DFT results

[DFT-r2SCAN] KLi2SrH5 (space group No. 123): splitting of the top two valence bands = 1.32 eV
[r2SCAN+rVV10] C7H6Cl2N2S (space group P-1): splitting of the top two valence bands = 0.05 eV
[r2SCAN+rVV10] K2AgBi (space group No. 63): splitting of the top two valence bands = 0.20 eV
[DFT-r2SCAN] KBa2TcO6 (space group No. 14): splitting of the top two valence bands = 0.00 eV
[r2SCAN+rVV10] SrZn2Br6 (space group C2/c): splitting of the top two valence bands = 0.00 eV
[r2SCAN+rVV10] RbKNaBr3 (space group No. 11): splitting of the top two valence bands = 0.00 eV
[DFT-r2SCAN] PrNdO2S (space group No. 156): splitting of the top two valence bands = 0.00 eV
[r2SCAN+rVV10] Ga2GeBr6Cl2 (space group No. 147): splitting of the top two valence bands = 0.52 eV
[r2SCAN+rVV10] HfZr3Se8 (space group No. 166): splitting of the top two valence bands = 0.00 eV
[r2SCAN+rVV10] C13H10BrNO (space group No. 4): splitting of the top two valence bands = 0.00 eV
[DFT-r2SCAN] mercury(II) chromate (HgCrO4) (space group No. 14): splitting of the top two valence bands = 0.00 eV
[DFT-r2SCAN] lanthanum dioxide carbonate (La2O2(CO3)) (space group No. 40): splitting of the top two valence bands = 0.00 eV
[DFT-r2SCAN] NaP4N7 (space group No. 31): splitting of the top two valence bands = 0.00 eV
[r2SCAN+rVV10] C6H18Cl2N18O4Zn (space group No. 143): splitting of the top two valence bands = 0.00 eV
[r2SCAN+rVV10] Ga2Te3 (space group I41md): splitting of the top two valence bands = 0.00 eV
[r2SCAN+rVV10] Rb4OIBr (space group Cmcm): splitting of the top two valence bands = 0.00 eV